{"compound": "CoNi2P", "space_group": "I-4", "method": "PBE", "largest local moment [Bohr magnetons]": 0.39, "saturation magnetization [T]": 0.00, "spin polarization ratio at the Fermi energy (absolute value) [%]": 0.0, "energy of the lowest non-ferromagnetic order relative to the ferromagnetic state [meV per magnetic atom]": -2}
{"compound": "GdPt2B2C", "space_group": "I4/mmm", "method": "r²SCAN", "largest local moment [Bohr magnetons]": 6.98, "saturation magnetization [T]": 0.00, "spin polarization ratio at the Fermi energy (absolute value) [%]": 0.0, "energy of the lowest non-ferromagnetic order relative to the ferromagnetic state [meV per magnetic atom]": -3}
{"compound": "monoclinic Rb5Sc3Mo2S10", "space_group": "C2/m", "method": "r²SCAN+rVV10", "largest local moment [Bohr magnetons]": 1.73, "saturation magnetization [T]": 0.00}
{"compound": "tetragonal LiMnSi", "space_group": "P4/nmm", "method": "r²SCAN", "remark": "the magnetic order is undecided", "largest local moment [Bohr magnetons]": 2.51, "saturation magnetization [T]": 0.00, "spin polarization ratio at the Fermi energy (absolute value) [%]": 0.0, "energy of the lowest non-ferromagnetic order relative to the ferromagnetic state [meV per magnetic atom]": -3}
{"compound": "trigonal Zn2InCrTe4", "space_group": "P-3m1", "method": "r²SCAN+rVV10", "remark": "the magnetic order is undecided", "largest local moment [Bohr magnetons]": 3.26, "saturation magnetization [T]": 0.16, "spin polarization ratio at the Fermi energy (absolute value) [%]": 76, "energy of the lowest non-ferromagnetic order relative to the ferromagnetic state [meV per magnetic atom]": 2}
{"compound": "Ba3CoO5", "space_group": "I4/mcm", "method": "r²SCAN+rVV10", "largest local moment [Bohr magnetons]": 2.90, "saturation magnetization [T]": 0.00, "energy of the lowest non-ferromagnetic order relative to the ferromagnetic state [meV per magnetic atom]": -2}
{"compound": "hexagonal LiRh", "space_group": "P-6m2", "method": "r²SCAN", "largest local moment [Bohr magnetons]": 0.36, "saturation magnetization [T]": 0.00, "spin polarization ratio at the Fermi energy (absolute value) [%]": 0.0, "energy of the lowest non-ferromagnetic order relative to the ferromagnetic state [meV per magnetic atom]": -3}
{"compound": "MnPdO4", "space_group": "I41md", "method": "r²SCAN", "largest local moment [Bohr magnetons]": 2.38, "saturation magnetization [T]": 0.00, "energy of the lowest non-ferromagnetic order relative to the ferromagnetic state [meV per magnetic atom]": -36}